First-principles data

Q: What does PBEsol on HSE06 geometries give for a N substitutional on O neighboring a vacant O site in corundum (Al2O3) (defect charge 0, electron spin 1/2, point symmetry ~C1)?
A: The net spin on all the Al atoms is 0.65 electrons, the net spin on all the N atoms is 0.07 electrons and the net spin on all the O atoms is 0.28 electrons.

Task: estimate the PBEsol on HSE06 geometries result for a Ge substitutional on N in w-AlN (defect charge +2, electron spin 3/2, point symmetry close to C_3v).
Answer: net spin on all the Al atoms 0.68 electrons, net spin on all the Ge atoms 1.30 electrons and net spin on all the N atoms 1.02 electrons

Q: What does DFT-HSE06 give for an Al substitutional on Si neighboring a B substitutional on Si in alpha-quartz SiO2 (P3221) (defect charge -1, electron spin 1/2, point symmetry ~C1) (remark: HSE06, which gave the structure, may spread the hole too far)?
A: The net spin on all the Al atoms is 0.00 electrons, the net spin on all the B atoms is -0.01 electrons, the net spin on all the O atoms is 1.02 electrons and the net spin on all the Si atoms is 0.00 electrons.

Task: estimate the DD-PBE0 on HSE06 geometries result for an Al substitutional on Si neighboring the H interstitial in sinoite (Si2N2O) (defect charge +1, electron spin 1/2, point symmetry ~C1).
Answer: net spin on all the Al atoms 0.00 electrons, net spin on all the H atoms 0.00 electrons, net spin on all the N atoms 0.94 electrons, net spin on all the O atoms 0.07 electrons and net spin on all the Si atoms -0.01 electrons